DFT results

GGA-PBEsol gives H4FeO2Br2 (C2/m) a mean Fe-site bond distance (CN = 2) of 2.016 Å.